According to DFT (r2SCAN), silver hexafluorophosphate (AgPF6) [R-3] has a C15 of 7.2 GPa.
According to DFT (r2SCAN), Pr2Pd2Pb [P4/mbm] has an electric field gradient V_zz at Pd of 12.0 ×10²¹ V/m², a η_Q(Pd) of 0.02, an absolute value of the nuclear quadrupole coupling constant of palladium of 192 MHz, a highest zero-field quadrupole resonance frequency of the Pd nuclei of 57.6 MHz, an electric field gradient V_zz at Pb of 17.4 ×10²¹ V/m² and a η_Q(Pb) of 0.00.
At the DFT (r2SCAN) level, KScGe2O6 [C2/c] shows a non-SOC r2SCAN band gap of 4.46 eV.
At the r2SCAN+U level, SCBO (SrCu2(BO3)2) [I-42m] shows a Bader volume averaged over Sr sites of 16.8 Å^3, a Bader volume averaged over Cu sites of 12.3 Å^3, a Bader volume averaged over B sites of 1.6 Å^3 and a Bader volume averaged over O sites of 15.1 Å^3.
According to DFT (r2SCAN), Ca2NiPd4As3 [P-4m2] has a minimum Pd–As interatomic distance of 2.42 Å, a minimum Ni–Pd interatomic distance of 2.47 Å and a minimum Ca–As interatomic distance of 3.24 Å.
At the r2SCAN+rVV10 level, Tl2ZnCl2F2 [C2/m] shows a minimum Zn–F interatomic distance of 1.95 Å, a minimum Zn–Cl interatomic distance of 2.52 Å and a minimum Tl–F interatomic distance of 2.60 Å.
According to r2SCAN + SOC, Y[B(OH)4](SO4)·2H2O [P-1] has a hole-band spin splitting of 0.00 meV, a valence-band spin-splitting constant of 0.00 eV Å, a CB spin splitting of 0.00 meV and a spin-splitting parameter α of the conduction band of 0.00 eV Å.
According to DFT (r2SCAN), Y2Sn [Pnma] has an interband part of Im ε(ω) at a photon energy of 0.5 eV of 34, an interband part of Im ε(ω) at a photon energy of 0.75 eV of 36, an interband part of Im ε(ω) at a photon energy of 1 eV of 29, an interband part of Im ε(ω) at a photon energy of 1.25 eV of 22, an interband part of Im ε(ω) at a photon energy of 1.5 eV of 20 and an interband part of Im ε(ω) at a photon energy of 2 eV of 19.
According to DFT (r2SCAN), Ca2Pd9Sn3 [Cmcm] has a N(E_F) with SOC of 0.42 per eV per atom.
At the hybrid DFT (HSE06) level, ordered Zn4As2.5P0.5 [F-43m] shows a calculated E_g of 0.00 eV.
At the DFT (r2SCAN) level, ordered Sr0.75Ca0.25Sn4 [Imm2] shows an electric field gradient V_zz at Ca of 0.34 ×10²¹ V/m², a η_Q(Ca) of 0.50, an absolute value of the nuclear quadrupole coupling constant of calcium of 0.339 MHz and a highest zero-field quadrupole resonance frequency of the Ca nuclei of 0.071 MHz.
According to DFT (r2SCAN), ScTaNi4Al2 [P4/mmm] has a volume per atom of 13.4 Å³/atom.